First-principles data

MACE-MPA-0 (machine-learned potential) run on ScBiO2Se in I4mm, No. 107 finished: lowest zone-center optical phonon frequency (negative if imaginary) = 37.83 cm-1
PET-OMAD-S (machine-learned potential) run on CdZnSeTe in P3m1, No. 156, (11-20)-plane biaxial strain: +0.75% finished: atomic volume = 28.3 A^3/atom
r2SCAN run on Pt2NiSi6 in Immm, No. 71 finished: electronic DOS in a window of about ±0.2 eV centered on the Fermi energy = 0.241 states/eV per atom
PET-OMat-S (machine-learned potential) run on CdBrI, atomically thin sheet, +1.6% in-plane biaxial strain finished: lowest zone-center optical phonon frequency (negative if imaginary) = 55.02 cm-1